First-principles data

zinc blende CoO, neutral point defect Va_O, O-rich limit; r2SCAN; E_f: 3.98 eV
Cd5In2Se8 in I-4m2, neutral point defect Va_Cd, Cd-rich limit; r²SCAN+rVV10; E_f: 2.37 eV
Ca5Ga2N4 in Cmce, neutral point defect Va_N, N-rich limit; r2SCAN; E_f: 1.89 eV
AgAsS in Pnma, neutral point defect Va_Ag, Ag-rich limit; r2SCAN; E_f: 0.13 eV
Mg3IrO6 in R3, neutral point defect Va_O, O-rich limit; r2SCAN; E_f: 3.37 eV
SbS2 in C2/m, neutral Sb vacancy, Sb-rich; r²SCAN+rVV10; E_f: 2.11 eV
Ag2Cu2O3 in I4_1/amd, neutral point defect Va_O, O-rich limit; r2SCAN; E_f: 1.91 eV
LaThPd6 in P4/mmm, neutral Pd vacancy, Pd-rich; r2SCAN; E_f: 1.52 eV